Calculations on an O atom (in a molecule with no bond to the surface; bonded to C and Si; one of 3 alike) of intact adsorbed SiPh(OMe)3 on amorphous SiO2 surface with Si-CH3 species at an areal density of 4.1 nm⁻² (adsorbed at a surface density of 0.69 × 10¹⁴ per cm²) with r2SCAN ΔSCF on r2SCAN+rVV10 geometries (remark: not checked against measurements; one small patch, and a learned potential made the glass) yield an initial-state part of the O 1s shift (relative to O bonded to C and Si in gaseous SiPh(OMe)3) of -0.07 eV.

Calculations on layered hexagonal (held flat) Al0.75Sc0.25N with O on 6.25% of the anion sites and compensating vacancies on 2.08% of the cation sites (clamped to the wurtzite phase's (0001) plane at -2% biaxial strain, one quasi-random Al35Sc12N45O3 cell) with r2SCAN (remark: not checked against measurements) yield an energy above the wurtzite film of 433.3 meV per formula unit.

With PBEsol on r2SCAN geometries, we obtain for the recoil ejection of Al(OH) from the surface of AlN(0001) surface with OH on 75 % of the outermost Al atoms and H2O on the remaining 25 % (surface-normal impulse toward the vacuum on all of Al(OH), linked to the slab by 3 Al–N bonds, its Al located 2.28 Å below the uppermost atom, 1.00 nm² cell at 0 K) (remark: not checked against measurements) an E_removal (neutral Al(OH) to infinite separation, unrelaxed) of 9.64 eV.

With harmonic transition-state theory on rev-vdW-DF2, we obtain for the reaction MoF6* → MoF5* + F* on Si-terminated tetragonal MoSi2(112) precovered with 3.2 N(CH3)2 per nm² (1.24 nm² cell) (remark: this method missed its lab check on clean surfaces' barriers; any barrier to entering the layer is left out; the saddle is mainly another motion than the bond's breaking; may be too fast, as any rise to the separated fragments isn't counted) a log₁₀ of the reaction probability per gas-surface collision at 300 °C, without blocking by the layer of 0.0.

With PBEsol on HSE06 geometries, we obtain for a C_N-N_O pair in sinoite (disilicon dinitride oxide) (charge -1, spin 1/2, about C1 symmetry, nucleus: Si with 3 N at 1.62 to 1.76 Å and 1 C at 1.82 Å, 1.82 Å from the atom with the most spin) (remark: the isotropic part lacks core polarization) a ²⁹Si isotropic hyperfine coupling constant of 18.4 MHz and an axial component b of the ²⁹Si hyperfine tensor (A∥ = a + 2b) of 0.53 MHz.

Calculations on a Pd_Zn center in MgZnSe2 in P-4m2, #115 (ordered phase of the alloy) with HSE06 yield a PL band width W(300 K) for hole capture by the -1 state of 0.32 eV.

With r2SCAN on HSE06 geometries, we obtain for Pt on Si's site next to interstitial Na in diamond cubic Si in Fd-3m (charge 0, spin 1/2, about C1 symmetry, nucleus: Si with 4 Si at 2.35 to 2.50 Å and 1 Na at 2.74 Å, 3.89 Å from the atom with the most spin) (remark: the ground state is unsure) a ∫(ρ↑ − ρ↓) dV over the atom's Voronoi cell of 0.035 electrons.

Calculations on an ordered monolayer of the aminosilane C14H16F17NSi (O-H* + R-SiMe2(NMe2) → O-SiMe2R* + HNMe2, R = 1H,1H,2H,2H-perfluorodecyl) on hydroxylated rutile SnO2(110), with 4.7 terminal OH and 4.7 bridging OH per nm² with optB88-vdW on rev-vdW-DF2 geometries (remark: this kind of calculation missed its lab check; sensitive to the slab's thickness) yield a most favorable packing density by energy per molecule (2.33 or 3.11) of 2.33 molecules/nm².

With r2SCAN+rVV10, we obtain for a single Mg adatom at a close-packed step on vicinal V(110) (remark: this method missed its lab check on metal adatoms) an adatom binding energy at the foot of the step, relative to the free atom (negative if bound) of -2.484 eV.

Calculations on P diffusion away from the bulk at the Sc-terminated ScSi(010) surface (axes c < a < b, 1.7 P atoms/nm², from its most stable site 2.15 to 4.3 Å deep to that on the surface) with RPBE on rescaled rev-vdW-DF2 geometries (remark: not checked against measurements; run without spin, though it may be magnetic; the saddle leads to a state with a displaced host atom; not the effective barrier, as the route passes a lower minimum that would trap the atom) yield a saddle-point energy relative to the initial site, ZPE not included of 0.78 eV.

Calculations on MoO2Br2(ads) → MoO2Br(ads) + Br(ads) on Mo(110) at a CO precoverage of 10.7 nm⁻² (1.12 nm² of surface per periodic cell) with harmonic transition-state theory on r2SCAN+rVV10//rev-vdW-DF2 (remark: the same calculation in rev-vdW-DF2 missed its lab check on clean surfaces' barriers; the saddle has no imaginary mode on a rigid slab; any barrier to entering the layer is left out; may be too fast, as any rise to the separated fragments isn't counted) yield a log₁₀ of the reaction probability per gas-surface collision at 300 °C, without blocking by the layer of 0.0.

With HSE06-D3(BJ)//r2SCAN+rVV10, we obtain for the reaction Ga* + 3 F* + 3 HNMe2(g) → Ga vacancy + Ga(NMe2)3(g) + 3 HF(g) at a top Ga atom (originally bonded to 6 F) on sixfold-coordinated site on GaF3(01-12) (simulation cell with a 2.01 nm² cross-section parallel to the surface) (remark: r2SCAN+rVV10 missed its lab check on which materials etch) a ΔE_rxn per atom removed (overall reaction) of 5.46 eV.

Calculations on AlN, layered hexagonal, buckling suppressed by constraint, cation-site dopants Zn (8.33%) and Zr (8.33%) (Al40Zn4Zr4N48 SQS supercell, one configuration, coherent with wurtzite (0001) at +2% biaxial strain) with LDA (remark: not checked against measurements) yield an energy above the wurtzite film of 199.0 meV per formula unit.

With r2SCAN+rVV10, we obtain for fluorinated MgO(111) holding 13.1 bridging F and 6.6 adsorbed HF, both per nm² (simulation cell with a 0.92 nm² cross-section parallel to the surface) (remark: a rebuilt layer, which a real surface needn't reach) a Q_Bader (mean, before modification) of surface O that ends up bonded to 1 added H of -1.73 e, an average Bader charge on surface O atoms with 1 added H, after surface modification of -1.52 e, an initial mean bond distance to back-bonded Mg neighbors, intact bonds, for surface O that takes up 1 added H of 2.099 Å and a final mean length of surviving O–Mg back bonds at surface O coordinated by 1 added H of 2.094 Å.

Calculations on gaseous SiPhF2 (name: difluoro(phenyl)silicon) with G0W0@ωB97X-D3(BJ)//ωB97X-D3(BJ) (remark: not checked against measurements) yield an IE of occupied level 1, numbered from the top with degenerate levels merged of 8.7 eV, an IE of occupied level 2, numbered from the top with degenerate levels merged of 9.7 eV, an IE of occupied level 3, numbered from the top with degenerate levels merged of 10.0 eV, an IE of occupied level 4, numbered from the top with degenerate levels merged of 12.0 eV, an IE of occupied level 5, numbered from the top with degenerate levels merged of 12.4 eV and an IE of occupied level 6, numbered from the top with degenerate levels merged of 12.7 eV.

Calculations on the band of the rock of NH2 bonded to Si (the lower in wavenumber of 2 such; 2 modes per cell) at the reacting site after the step Ru(dmbd)(CO)3 → Ru(dmbd)(CO)2* + CO (dmbd = 2,3-dimethylbutadiene) on β-Si3N4(0001) with surface densities of 6.0 nm⁻² for NH2 and 6.0 nm⁻² for NH (cell covering 1.5 square nanometres) with PBEsol (remark: such values missed their lab check in r2SCAN+rVV10; the product may have lower forms) yield an intensity-weighted mean harmonic frequency of 838 1/cm.

With r2SCAN, we obtain for an O atom (bonded to 2 Ga and 2 Zn; 2.26 Å from the defect) at an O vacancy holding two H (charge 0; as two H on metals; the missing O was bonded to 2 Ga and 2 Zn; nearest metals Zn at 1.9 Å, Ga at 2.0 Å, Ga at 2.1 Å, Zn at 2.4 Å and Zn at 3.4 Å) in amorphous multicomponent oxide with In, Ga and Zn cations in a mole ratio of 1:3:2 (remark: such values missed their lab check; a learned potential made the glass) a ¹⁷O quadrupolar coupling constant C_Q of 3.58 MHz and an electric field gradient asymmetry parameter of 0.81.

Calculations on an extra Cl atom in amorphous Ta4N (in one cell, at the most stable site, with nearby atoms Ta 2.43, Ta 2.46, Ta 2.68, Ta 2.76, Ta 2.78 Å away, without zero-point energy) with r2SCAN (remark: not checked against measurements; a most stable site has a host atom moved to another place, and a lower one may have been missed; a learned potential made the glass) yield a solution energy per atom at the energetically most favourable site, relative to Cl2(g) of -0.51 eV.

Calculations on substitutional carbon (C_O) with additional fluorine near the a-Al2O3/a-InGaZnO4 heterointerface (a-InGaZnO4 side of interface 1, d = 1.2 Å) with HSE06 (remark: one site in one model; this method missed its lab check) yield a Fermi contact term of the C-13 hyperfine interaction on the highest-spin-density atom, charge state +4 of 467.9 MHz.

Calculations on a Be_Ga center in β-gallium oxide in C2/m, #12 (1 × 10²⁰ defects per cm³ on tetrahedral gallium sites, each of charge +1, excluding scattering by free electrons and holes, mean over crystal directions) with r2SCAN + T-matrix and Boltzmann transport (remark: this method missed its lab check on dopants that give free carriers; the defect's scattering is probably a little low) yield a lattice contribution to thermal conductivity at 300 K including boundary scattering with Lb = 20 nm of 5.05 W/(m·K), a lattice contribution to thermal conductivity at 300 K including boundary scattering with Lb = 100 nm of 7.66 W/(m·K) and a lattice contribution to thermal conductivity at 300 K including boundary scattering with Lb = 1000 nm of 11.3 W/(m·K).

Calculations on Sn_Si at the C-core Lomer edge dislocation in silicon carbide in F-43m, #216 (Burgers vector 1/2⟨110⟩, line along ⟨110⟩, glide plane (001), core structure: 5/7 ring, one defect per 12.3 Å of line) with r2SCAN (remark: this method missed its lab check in Si; the crystal between the cell's cores is strongly sheared) yield a binding energy to the dislocation (positive = attractive) at a Fermi level 0.34 eV above the VBM of 1.99 eV and a binding energy to the dislocation (positive = attractive) at a Fermi level 1.66 eV above the VBM of 1.99 eV.

With r2SCAN ΔSCF, we obtain for a Ge_Y-H_i pair in cubic yttrium oxide (charge 0, on the Y site with 6 O at 2.28 Å, atom: O with 3 Y at 2.14 to 2.25 Å, 2.7 Å from the defect) (remark: such values missed their lab check) an O 1s core-level shift relative to the perfect crystal of -0.69 eV, an initial-state O 1s binding-energy shift with respect to the pristine crystal of -0.55 eV and a screening contribution to the O 1s binding-energy shift with respect to the pristine crystal of -0.14 eV.

With PBEsol, we obtain for interstitial Cl at the 1/2⟨111⟩ 71° mixed dislocation in Ta in Im-3m (Burgers vector 1/2⟨111⟩, line along ⟨111⟩, glide plane (110), one defect per 8.5 Å of line) a dNN(Cl) in the bulk of 2.21 Å and a Löwdin charge of Cl in the bulk of 0.56 e.

With r2SCAN ΔSCF on r2SCAN+rVV10 geometries, we obtain for a C atom (bonded to 2 H, C and Ru) of intact adsorbed RuCpEt(CO)2 on hydroxylated (-111) surface of monoclinic HfO2 with 2.3 terminal and 2.3 bridging OH groups per nm² (adsorbed at a surface density of 0.76 × 10¹⁴ per cm²) (remark: not checked against measurements) a core-level C 1s binding-energy shift (relative to C bonded to 2 H, C and Ru in gaseous RuCpEt(CO)2) of -0.26 eV, an initial-state part of the C 1s shift (relative to C bonded to 2 H, C and Ru in gaseous RuCpEt(CO)2) of 0.92 eV and a final-state (screening) part of the C 1s shift (relative to C bonded to 2 H, C and Ru in gaseous RuCpEt(CO)2) of -1.18 eV.

Calculations on a Ga atom (bonded to 4 O; 2.85 Å from the defect) at an O vacancy (charge 0; the missing O was bonded to 3 Ga; nearest metals Ga at 1.6 Å, Ga at 1.6 Å, Ga at 2.9 Å, Zn at 3.7 Å and Ga at 3.7 Å) in a-Ga-Zn-O (cation ratio Ga:Zn = 5:1) with r2SCAN (remark: such values missed their lab check; a learned potential made the glass) yield a nuclear quadrupole coupling constant C_Q of ⁷¹Ga of 27.6 MHz and an electric field gradient asymmetry parameter of 0.66.

Calculations on N_O point defect close to the interface of amorphous HfO2 on amorphous InGa3Zn2O8 (a-HfO2 side, 1.9 Å from interface 1, local coordination 3 Hf + 1 Zn) with TASK (remark: one site in one model; shallow levels aren't counted; includes a wider rearrangement of the stack; a more oxidized form may be more stable) yield a stable charge state at the a-InGa3Zn2O8 VBM of 5 e and a stable charge state with the Fermi level at the conduction band minimum of a-InGa3Zn2O8 of -1 e.

With HSE06 (relaxed in HSE06) + transition-state theory with r2SCAN prefactors, we obtain for interstitial H in a non-crystalline In-Ga-Zn mixed oxide (In:Ga:Zn = 1:4:1 by moles of metal) (N = 174 atoms, sample 6) (remark: a learned potential made the glass; the activation energy is too high, to judge by measurements) a log10 D0 (cm²/s), q = +1, 100–400 °C of -1.0.

Calculations on the V_Hf–B complex in hafnium carbide in Fm-3m, #225 with r2SCAN+rVV10 on rescaled r2SCAN geometries (remark: not checked against measurements; the lone vacancy reconstructs, with host C displaced off the lattice sites) yield a log10 of the vacancy-to-host-atom ratio at which half of the boron is trapped at 100 °C of -69.5, a log10 of the vacancy-to-host-atom ratio at which half of the boron is trapped at 400 °C of -38.4 and a log10 of the vacancy-to-host-atom ratio at which half of the boron is trapped at 800 °C of -24.0.

With rev-vdW-DF2, we obtain for the reaction Ir(CH2CHCH2)3* → Ir(CH2CHCH2)2(CH2CHCH)* + H* on Ir(211) precovered with 7.7 CO per nm² (1.82 nm² cell) (remark: this method missed its lab check on clean surfaces' barriers) an intrinsic activation energy of the surface step, from the adsorbed reactant of 0.74 eV and a coverage-induced shift of the transition-state energy from its clean-surface value, both relative to the gas phase of 3.59 eV.

Calculations on cyclo-CH2CH2CH2CH2CH2/Ti5Si3(0001) (Si/Ti termination) with rev-vdW-DF2 (remark: the program warned about an electronic state) yield a shortest H-Ti distance (adsorbate H, surface Ti) of 2.11 Å, a longest carbon-carbon bond length in the adsorbate of 1.55 Å and a C–H bond length in the adsorbate of 1.16 Å.

Calculations on the reaction CO2* → CO* + O* on Al/Cu-terminated θ-CuAl2(101) with harmonic transition-state theory on RPBE//rev-vdW-DF2 (remark: the surface itself rearranges) yield a lg(k_fwd/s⁻¹) at 200 °C of 9.0, a lg(k_fwd/s⁻¹) at 300 °C of 9.8, a lg(k_fwd/s⁻¹) at 400 °C of 10.4, a lg(k_rev/s⁻¹) at 300 °C, site-normalised, unit coverages of 5.0 and a log10 of the reaction probability per gas-surface collision at 300 °C of -7.6.

Calculations on the gas-phase abstraction Rh(EtCp)(CO)2 + CH3 → Rh(cyclo[C(CH2CH2)CHCHCHCH])(CO)2 + CH4 with ωB97X-D3(BJ) yield an entropy of reaction at 298 K and 1 bar of 0.6 J/(mol K) and a ΔZPVE from reactants to products of -0.2 kJ/mol.